Simulation summary

According to HISS, AlCuGe2P4 (I-4, tetragonal) has a HISS-predicted energy gap of 1.84 eV and a calculated excess of the smallest direct bandgap over the fundamental bandgap at the HISS level of 0.13 eV.
At the an optimally tuned hybrid level, WErO4Cl (C2/m, monoclinic) (remark: 4f levels left out) shows a calculated energy band gap of 6.20 eV.
At the r2SCAN meta-GGA level, Au5Sr (P6/mmm, hexagonal) shows a bulk modulus B of 103 GPa.
According to r2SCAN+D4, WBTe3 (P-3m1, trigonal) has a modulus of rigidity of 29 GPa and a Young's modulus E of 70 GPa.
At the r2SCAN meta-GGA level, the (1 3 2) Pt3NiCo2 surface (Cmmm, orthorhombic) shows a surface formation energy of 1.79 J/m².
At the r2SCAN meta-GGA level, the (1 1 0) PtNiP6 surface (C2/m, monoclinic) shows a surface formation energy of 0.87 J/m².
At the r2SCAN meta-GGA level, Al6MgGeP8 (Pm, monoclinic) shows a bulk modulus B of 85 GPa.
At the r2SCAN meta-GGA level, Mg15AgO16 (I4/mmm, tetragonal) (remark: the magnetic order is undecided) shows a maximum on-site magnetic moment of 0.46 μ_B, a saturation magnetisation μ_0M_s of 0.04 T and a lowest energy among non-FM spin configurations, referenced to FM of -1 meV per magnetic atom.
According to HSE06 hybrid DFT, antimony pentoxide (C2/c, monoclinic) has a calculated energy band gap of 2.33 eV. Experimentally, Sb2O5 (phase not stated) has a band gap of 3.0 eV (anodic passive film on the metal).
According to r2SCAN meta-GGA, the (11-20) NbKTe2 surface (P63/mmc, hexagonal) has a surface formation energy of 0.35 J/m².
According to r2SCAN+rVV10, LaGaSb2 (C2221) has a ρ_calc of 6.80 g/cm3, a formation energy with respect to competing phases of 36 meV/atom, a cohesive energy of 4.02 eV per atom and an electronic density of states at the Fermi level N(EF) of 0.22 per eV per atom.
According to r2SCAN+rVV10, Bi4Sr3Sb2O18 (P321, trigonal) has a cell volume per atom of 15.3 Å³ per atom.
According to the study of adsorption in HSE06 (starting from r2SCAN's structures), the (1 0 1) PdSm2BaO5 surface (P4/mbm, tetragonal) has an energy of adsorption of CO from the Heyd–Scuseria–Ernzerhof (HSE06) functional of -2.03 eV.
At the HSE06 hybrid DFT level, Cs4GeO4 (C2/c, monoclinic) shows a calculated Eg^dir of 4.20 eV, a calculated band gap in the presence of spin-orbit coupling of 4.08 eV, a ρ_calc of 5.00 g/cm3 and a formation energy with respect to competing phases of -30 meV/atom.
At the r2SCAN meta-GGA level, the (1 -1 0) Na8K10Ge16O surface (P1, triclinic) shows a surface formation energy of 0.27 J/m².
According to r2SCAN meta-GGA, TaCuO3 (R-3, rhombohedral) has a ρ_calc of 8.40 g/cm3, a formation energy with respect to competing phases of 146 meV/atom and a cohesive energy of 6.25 eV per atom.